DFT results

DFT-PBEsol run on cubic uranium silicide USi3 (space group #221), +0.5% biaxial strain in the (001) plane (remark: without LO-TO splitting) finished: maximum zone-center phonon frequency (no LO-TO splitting) = 325 cm-1
DFT-PBEsol run on rhombohedral Sn5C4O (space group #166) (remark: without LO-TO splitting) finished: maximum zone-center phonon frequency (no LO-TO splitting) = 434 cm-1
DFT-PBEsol run on tetragonal LiBGeS4 (space group #82) (remark: without LO-TO splitting) finished: maximum zone-center phonon frequency (no LO-TO splitting) = 670 cm-1
PET-MAD-S 1.6 (machine-learned potential) run on tetragonal Pd-Cu-Ga compound Pd4Cu3Ga (space group #139) (remark: without LO-TO splitting) finished: maximum zone-center phonon frequency (no LO-TO splitting) = 219 cm-1
DFT-PBEsol run on tetragonal Cs2TaOCl5 (space group #107) (remark: without LO-TO splitting) finished: maximum zone-center phonon frequency (no LO-TO splitting) = 901 cm-1
SevenNet-l3i5 (machine-learned potential) run on tetragonal Na2LiSbTe4 (space group #82) (remark: without LO-TO splitting) finished: maximum zone-center phonon frequency (no LO-TO splitting) = 285 cm-1
DFT-PBEsol run on orthorhombic Ca-Pd-Zn compound Ca2Pd2Zn (space group #71) (remark: without LO-TO splitting) finished: maximum zone-center phonon frequency (no LO-TO splitting) = 212 cm-1
MACE-MPA-0 (machine-learned potential) run on AgAuCdSiS4 (space group I-4) (remark: without LO-TO splitting) finished: maximum zone-center phonon frequency (no LO-TO splitting) = 448 cm-1
DFT-PBEsol run on MoIrCu4 (space group F-43m) (remark: without LO-TO splitting) finished: maximum zone-center phonon frequency (no LO-TO splitting) = 419 cm-1
PET-OMAD-S (machine-learned potential) run on orthorhombic InAl7N2As6 (space group #25) (remark: without LO-TO splitting) finished: maximum zone-center phonon frequency (no LO-TO splitting) = 551 cm-1
DFT-PBEsol run on rhombohedral Ga-In compound Ga3In2 (space group #166) (remark: without LO-TO splitting) finished: maximum zone-center phonon frequency (no LO-TO splitting) = 154 cm-1
SevenNet-l3i5 (machine-learned potential) run on tetragonal InAl4PSb4 (space group #82) (remark: without LO-TO splitting) finished: maximum zone-center phonon frequency (no LO-TO splitting) = 341 cm-1
DFT-PBEsol run on cubic hafnium tungsten silicide Hf6WSi (space group #200) (remark: without LO-TO splitting) finished: maximum zone-center phonon frequency (no LO-TO splitting) = 208 cm-1
MACE-MPA-0 (machine-learned potential) run on Ba4GaTaO8 (space group Cmmm) (remark: without LO-TO splitting) finished: maximum zone-center phonon frequency (no LO-TO splitting) = 704 cm-1
WC run on hexagonal SiSn (space group #186) (remark: without LO-TO splitting) finished: maximum zone-center phonon frequency (no LO-TO splitting) = 347 cm-1
SevenNet-0+D3(BJ) (machine-learned potential) run on C6H6N2O4Se (space group Cc) (remark: without LO-TO splitting) finished: maximum zone-center phonon frequency (no LO-TO splitting) = 3228 cm-1